Computed values

r²SCAN+U+rVV10 predicts that CuBe2Cl6 [C2/c] has a Be–Cl nearest-neighbor distance of 2.02 Å and a Cu–Cl nearest-neighbor distance of 2.28 Å.

r²SCAN gives Ra3Hf2O7 [I4/mmm] a Hf–O nearest-neighbor distance of 2.07 Å and a Ra–O nearest-neighbor distance of 2.83 Å.

r²SCAN predicts that Co12In4C3 [P4/mmm] has a Co–C nearest-neighbor distance of 1.87 Å, a nearest-neighbour Co–Co distance of 2.60 Å and a Co–In nearest-neighbor distance of 2.66 Å.

r²SCAN gives LaNiRuSi2 [I-4m2] a Ni–Si nearest-neighbor distance of 2.36 Å, a Ru–Si nearest-neighbor distance of 2.36 Å and a La–Si nearest-neighbor distance of 3.18 Å.

r²SCAN gives MgHf3Pd4 [P4/mmm] a Hf–Pd nearest-neighbor distance of 2.83 Å and a Mg–Pd nearest-neighbor distance of 2.86 Å.

r²SCAN gives Ta2Nb5W5 [C2/m] a nearest-neighbour W–W distance of 2.74 Å, a Nb–W nearest-neighbor distance of 2.76 Å, a Ta–W nearest-neighbor distance of 2.77 Å and a Ta–Nb nearest-neighbor distance of 2.81 Å.

r²SCAN+U+rVV10 predicts that NaVCl4 [C2/c] has a V–Cl nearest-neighbor distance of 2.32 Å and a Na–Cl nearest-neighbor distance of 2.71 Å.

r²SCAN gives Sc3Au [Immm] a Sc–Au nearest-neighbor distance of 2.83 Å.

r²SCAN predicts that CeCoOSe2 [C2/m] has a Co–O nearest-neighbor distance of 2.02 Å, a Ce–O nearest-neighbor distance of 2.29 Å and a Co–Se nearest-neighbor distance of 2.43 Å.

r²SCAN predicts that CeHSe [P63/mmc] has a Ce–H nearest-neighbor distance of 2.34 Å and a Ce–Se nearest-neighbor distance of 3.08 Å.

r²SCAN gives La5In3S [P-1] a La–S nearest-neighbor distance of 2.92 Å, a nearest-neighbour In–In distance of 3.17 Å and a nearest-neighbour La–La distance of 3.22 Å.

r²SCAN+rVV10 predicts that Na2ZnSiTe4 [I-42m] has a Si–Te nearest-neighbor distance of 2.53 Å, a Zn–Te nearest-neighbor distance of 2.68 Å and a nearest-neighbour Na–Na distance of 3.38 Å.